r2SCAN run on Mg2Si2Sb3P (space group C2) finished: r2SCAN-BTE κ_l ∥ a at 300 K = 10.82 W/(m·K), component of the lattice thermal conductivity tensor along b at 300 K (DFT-r2SCAN, BTE) = 10.30 W/(m·K), c-axis lattice thermal conductivity at 300 K from the Boltzmann transport equation with r2SCAN = 10.65 W/(m·K), r2SCAN BTE mean free path Λ_50 at 50% thermal conductivity accumulation at 300 K = 212.6 nm, isotopically pure average lattice thermal conductivity at 300 K (r2SCAN, BTE) = 10.80 W/(m·K), four-phonon (4ph) share of scattering among the phonons responsible for heat transport at 300 K from the Peierls–Boltzmann equation in r2SCAN = 10.6 %
DFT (r²SCAN) run on Mn3Ga2O8 (space group C2/m), start: r²SCAN finished: r²SCAN bandgap before the G₀W₀ correction = 1.33 eV
HSE06 run on ordered Cd₀.₅Zn₀.₅Se (space group P4̄m2) finished: net spin moment = 0.00 μ_B/atom
derived from AMSET without the carriers' screening of phonons (r²SCAN's bands fitted to HSE06's, with spin-orbit coupling), and from the phonons' Boltzmann equation (r²SCAN+rVV10) run on Ge₂SiSe₆ (space group C2/c) finished: figure of merit zT at 600 K and optimal hole doping, with κ_l scaled from its 300 K value = 0.357
HSE06 run on barium yttrium oxide (space group Pnma) finished: lattice thermal conductivity along the a axis at 300 K from the Boltzmann transport equation with HSE06 = 3.67 W/(m·K), lattice thermal conductivity along the b axis at 300 K from the Boltzmann transport equation with HSE06 = 8.14 W/(m·K), c-axis κ_l at T = 300 K obtained by solving the BTE at the HSE06 level = 3.10 W/(m·K), κ-weighted median phonon MFP (HSE06, BTE, 300 K) = 26.8 nm, average lattice thermal conductivity without isotope scattering at 300 K from the Boltzmann transport equation using HSE06 = 4.99 W/(m·K), relative contribution of four-phonon processes to the scattering of heat-carrying modes at 300 K, from the Boltzmann transport equation with HSE06 = 5.4 % [measured: thermal conductivity = 3.1 W/(m K) (orthorhombic, 298 K)]
r²SCAN+rVV10 run on In₂BaTe₄(010) (space group Cccm) finished: surface energy = 0.43 J m-2
Meep, on r²SCAN+rVV10 run on Hf₃CBi (space group Cmcm), gap: HSE06 finished: two-pitch best-focus delta of the mask = 5.7 nm, image contrast of the mask's dense lines = 95.2 %
HSE06 run on Sr₂CaB₂O₆ (space group C2/c) finished: calculated band gap = 6.40 eV